Computed values

RPBE on r2SCAN geometries run on ZrB2 (zirconium boride) [P6/mmm, hexagonal], Mn_i migration (remark: not checked against measurements; may not be converged with the cell's size) finished: solution energy at the highest saddle point, relative to bulk Mn = 9.11 eV
PBEsol on r2SCAN geometries run on HfB2 (hafnium diboride) [P6/mmm, hexagonal], Ni_i migration (remark: not checked against measurements; may not be converged with the cell's size) finished: solution energy at the highest saddle point, relative to bulk Ni = 8.00 eV
PBEsol on r2SCAN geometries run on Zr (zirconium) [P6_3/mmc, hexagonal], Fe_i migration (remark: not checked against measurements) finished: solution energy at the highest saddle point, relative to bulk Fe = 1.16 eV
optB86b-vdW on r2SCAN geometries run on Ta (tantalum metal) [P4_2/mnm, tetragonal], Be_i migration (remark: not checked against measurements) finished: solution energy at the highest saddle point, relative to bulk Be = 2.30 eV
optB86b-vdW on r2SCAN geometries run on TaN (tantalum mononitride) [P-62m, hexagonal], Al_i migration (remark: not checked against measurements; may not be converged with the cell's size; a lower path may be missing) finished: solution energy at the highest saddle point, relative to bulk Al = 9.49 eV